Ga4TeSe3 [P3m1, #156], +2.25% strain applied along the [11-20] axis by LDA -> calculated E_g^dir 0.257 eV
rock-salt ScP [Fm-3m] by LDA+SOC -> density of electronic states g(E) within roughly 0.2 eV on either side of the Fermi level 0.131 states/eV per atom
CdMg3 [Pm-3m, #221], lattice parameters set to Mg3Tm values by GGA-PBEsol -> mean NN distance 3.298 Å, mean bond length between the Cd site and its 12 nearest neighbours 3.298 Å
Ga2AlAs3 [P3m1, #156] by GLLB-SC -> calculated band gap 1.4 eV